Simulation summary

calcium-doped HfO₂, antipolar orthorhombic phase (Pbca), 6.25% of cation sites doped, 3.12% of oxygen sites vacant as compensation (in-plane lattice fixed to the polar phase's (001) plane at -2% biaxial strain, most stable orientation of this phase, one Hf₃₀Ca₂O₆₂ special quasirandom structure) was studied in r2SCAN+rVV10 (remark: not checked against measurements), where its relative energy with respect to the ferroelectric Pca2_1 film equals -52.2 meV per formula unit.
The reaction O-Al(iBu)2* + H → O-Al(iBu)* + isobutane (ligand's removal by a hydrogen atom; following O-H* + Al(iBu)3 → O-Al(iBu)2* + isobutane; the grafted Al is bonded to one O and one OH of the surface) on OH-terminated α-cristobalite SiO₂(101) with 4.9 OH nm⁻² as single silanols (in-plane supercell area of 1.63 nm²) was studied in HSE06-D3(BJ)//r2SCAN+rVV10 (remark: not checked against measurements; no other adsorption site was searched), where its E(pre-reaction complex) − E(surface) − E(gas-phase reactant) equals 0.04 eV.